| Compound | Symmetry | System | Theory | Remark | Result |
|---|---|---|---|---|---|
| bixbyite In2O3 | Ia-3 | Mn on In's site, in its lowest form at each charge | HSE06 hybrid DFT | the supercell may bias an open shell's anisotropy; not checked against measurements | algebraically smallest eigenvalue of P$_{ij}$, the elastic dipole tensor, in the 0 charge state (positive if the crystal expands) -10.1 eV; middle principal value of the elastic dipole tensor P$_{ij}$ at q = 0 (positive = expands the crystal) -6.0 eV; largest principal value of the elastic dipole tensor in charge state 0 (positive for lattice expansion) -2.6 eV |
| aqueous-phase reaction between H$_2$O and Ge(OH)$_3$(OGeH$_3$) forming GeH$_3$(OH) and Ge(OH)$_4$ | - | purely implicit solvation in pure water, undissociated molecules at 1 M | DLPNO-CCSD(T)/CBS//B3LYP-D4 plus ωB97M-V/SMD solvation | checked against only a few measurements | reaction free energy at 25 °C 0.4 kJ mol⁻¹ |